1. substitutional K on the Ba site at the 180° domain wall lying in the (100) plane of tetragonal BaTiO$_{3}$, a, b lattice-matched to SrTiO$_{3}$, defect charge -1 e, position (0, 0, 0) in fractions of the non-polar parent unit cell, 1 defect/65 Å² of domain wall: PBEsol on r²SCAN+rVV10 geometries (remark: not checked against measurements; uncorrected for its images' field, which can attract the wall) binding energy of the defect to the domain wall, positive for attraction 0.002 eV, magnitude of the defect energy difference between the two domains 0.000 eV
2. N_O at the 180° domain wall on (010) in polar orthorhombic HfO$_{2}$ (space group Pca2_1), -1 charge state, 4-coordinated O site, defect position (0.25, 0.25, 0.25) in the nonpolar parent cell, 1 defect/53 Å² of wall, tetragonal mode changing sign across the wall with polar layers in register, local Pbca structure: LDA on r²SCAN+rVV10 geometries (remark: not checked against measurements; uncorrected for its images' field, which can attract the wall) binding energy of the defect to the domain wall, positive for attraction 0.007 eV, magnitude of the defect energy difference between the two domains 0.000 eV
3. La in place of Hf at the 180° domain wall on (100) in polar orthorhombic (Pca21) HfO2, with the tetragonal pattern kept and the polar layers in register, charge -1, defect at (0.5, 0, 0.5) of the non-polar parent's cell, one defect per 51 Å² of wall: r²SCAN+rVV10 (remark: not checked against measurements; the fixed cell favours places midway through a step; uncorrected for its images' field, which can attract the wall) binding energy of the defect to the domain wall, positive for attraction 0.074 eV
4. O on the N site at the 180° domain boundary on the (21-30) plane in wurtzite AlN, wall: IDB*, kink spacing: 2½ cells, step: motion of these kinks, biaxial strain normal to polar axis: +4%, defect charge: +1, wall area per defect: 83 Å²: PBEsol on r²SCAN+rVV10 geometries (remark: not checked against measurements; uncorrected for its images' field, which can attract the wall) binding energy of the defect to the domain wall, positive for attraction 0.097 eV, magnitude of the defect energy difference between the two domains 0.000 eV